Crystal & Symmetry & System & measured & Method & Remark & Result \\
\hline
inward boron diffusion at Al$_{3}$Ta(110) (Al-terminated) & - & from the most stable adsorbed state of B to its most stable absorbed state at depth ≤ 2.15 Å, at 1.4 atoms/nm² & - & BEEF-vdW + harmonic transition-state theory on rescaled rev-vdW-DF2 geometries and vibrations & not checked against measurements; a lower route may have been missed; the saddle leads to a state with a displaced host atom & log10 of the rate constant in s⁻¹ (200 °C) 8.1; log10 of the rate constant in s⁻¹ (300 °C) 9.0; log10 of the rate constant in s⁻¹ (400 °C) 9.6 \\
cyclo[CH2CH2CH2CH2CH2] adsorbed on Ru(0001) & - & - & - & r2SCAN+rVV10//rev-vdW-DF2 & the same calculation in rev-vdW-DF2 missed its lab check & adsorption energy (negative if bound) -0.79 eV; formation energy (against CH4(g) and H2(g)) 3.14 eV \\
the reaction RuH* + H* → Ru* + H2* on Al-terminated RuAl(100) & - & - & - & harmonic transition-state theory on rev-vdW-DF2 & this method missed its lab check on barriers; the saddle is only one stage's, and another may be higher; DFT didn't follow the whole path & log10 of the forward rate constant in s⁻¹ (200 °C, per site at unit coverages) 9.2; log10 of the forward rate constant in s⁻¹ (300 °C, per site at unit coverages) 10.5; log10 of the forward rate constant in s⁻¹ (400 °C, per site at unit coverages) 11.4 \\
bond scission of adsorbed AlH$_{2}$Cl that gives AlH$_{2}$* and Cl* on iridium (111) & - & - & - & harmonic transition-state theory on r2SCAN+rVV10//rev-vdW-DF2 & the same calculation in rev-vdW-DF2 missed its lab check on barriers; a bond is so stretched that an adsorbate may be little more than its pieces; the barrier may be far too high, as the path may not begin at the reactant's lowest pose & log10 of the forward rate constant in s⁻¹ (200 °C) -3.0; log10 of the forward rate constant in s⁻¹ (300 °C) -0.3; log10 of the forward rate constant in s⁻¹ (400 °C) 1.7; log10 of the backward rate constant in s⁻¹ (300 °C, per site at unit coverages) 9.8 \\
NbSi$_{2}$ (niobium disilicide) & P6$_{2}$22 & Nb excess of 0.2 at.% & - & RPBE + transition-state theory with r2SCAN vibrations & the same calculation in r2SCAN missed its lab check on diffusion in compounds; a lower path may exist & Arrhenius activation energy at 300 °C of the net-transport (not tracer) diffusivity of whole formula units (in the basal plane) 2.10 eV; log10 of the net-transport (not tracer) diffusivity of whole formula units in cm²/s at 100 °C (in the basal plane) -32.7; log10 of the net-transport (not tracer) diffusivity of whole formula units in cm²/s at 300 °C (in the basal plane) -22.7; log10 of the net-transport (not tracer) diffusivity of whole formula units in cm²/s at 400 °C (in the basal plane) -19.9 \\
otherwise H-passivated Si(001) 2×1 strained −1.5% in plane & - & reaction Cl* + H* → HCl(g) (recombinative desorption) at neighbouring atoms of two dimers in one row (Si-Cl and Si-H), lateral cell area of 2.29 nm² & - & r2SCAN+rVV10 & not checked against measurements & reaction energy (to the separated products) 3.18 eV \\
Ta$_{2}$O$_{5}$ (tantalum pentoxide) & C2/m & - & Ta2O5 (phase not stated): formation enthalpy = -2050 kJ/mol (293 K) & RPBE//rev-vdW-DF2 & not checked against measurements; has imaginary modes & formation energy -2.68 eV/atom \\
Cu (copper) & Fm-3m & Ru on Cu's site at the intrinsic stacking fault on (111) & - & r2SCAN & not checked against measurements & segregation energy (on the site nearest the fault plane, negative if bound) 0.037 eV; segregation energy (on the lowest site near the fault, negative if bound) -0.016 eV \\